DFT results

## Au₄Si [I4̄2m]
r2SCAN+D3(BJ) results
volume per atom: 17.7 A^3/atom